{"formula": "pristine W(110)", "case": "surface W atom (bonded to 10 W, and to Ru of the adsorbate; 0.1 Å above the adsorbate-free surface's top heavy atom) beside the adsorbed product of the step Ru(dmbd)(CO)3 → Ru(dmbd)(CO)2* + CO* (dmbd = 2,3-dimethylbutadiene), coverage = 0.88/nm2", "xc": "RPBE ΔSCF on r2SCAN+rVV10 geometries", "remark": "its lab check passed, but had no case like this; the product may have lower forms", "W 4f7/2 binding energy (referenced to the Fermi level, calibrated to one measured line) [eV]": 31.42, "W 4f7/2 binding energy shift relative to the substrate peak [eV]": 0.03}